Simulation summary

When the gas-phase ion-pair formation e⁻ + LaEt2(OH) → LaEt2⁺ + OH⁻ + e⁻ is calculated with PBE0-D3(BJ)//ωB97X-D3(BJ) (remark: not checked against measurements), the 0 K thermochemical limit for the reaction is 8.23 eV.
We ran r²SCAN+rVV10//rev-vdW-DF2 on H* on Rh(211) with 10.1 pre-adsorbed H* per nm² (slab area 1.78 × 10⁻¹⁴ cm² per cell) (remark: the same calculation in rev-vdW-DF2 missed its lab check on clean surfaces; the slab's lower magnetic state isn't used; the clean surface's cell may differ in width) and found that its adsorption energy penalty vs. the clean surface (positive = weaker binding) is 0.19 eV.